Simulation summary

Q: What does DFT-PBE give for kieserite-type H2CoSeO5 (ε_biax = -3% in the (001) plane, all other strains zero)?
A: The net magnetization is 0.33 Bohr magnetons per atom.

Q: What does DFT-PBEsol give for VNbSe4 (vanadium niobium selenide) in P2_1/c, No. 14?
A: The net magnetization is 0.26 Bohr magnetons per atom.

Task: estimate the SCAN result for LiV2O4 in Fd-3m.
Answer: net magnetization 0.43 Bohr magnetons per atom

Q: What does PBE+U give for CaCuVF6 in P-31c?
A: The net magnetization is 0.22 Bohr magnetons per atom.